Computed values

crystal & symmetry & method & bulk modulus [GPa] \\
\hline
Nb$_{2}$Ni & I4/mcm & SevenNet-0 (machine-learned potential) & 205 \\